InP (indium(III) phosphide) (space group F-43m), ordered substitutional alloy with Sn occupying 1/8 of the In sites, cell formula In<sub>7</sub>SnP<sub>8</sub>, SG F-43m, charge 0, shear plane (111), shear direction [11-2], other σ<sub>ij</sub> = 0 by r2SCAN meta-GGA => length of the most stretched In–P bond at 17.5% shear strain 2.541 angstrom, length of the most stretched In–P bond at 21% shear strain 2.549 angstrom, length of the most stretched In–P bond at 24.5% shear strain 2.561 angstrom, length of the most stretched In–P bond at 28% shear strain 2.575 angstrom, length of the most stretched In–P bond at 31.5% shear strain 2.591 angstrom, length of the most stretched In–P bond at 35% shear strain 2.610 angstrom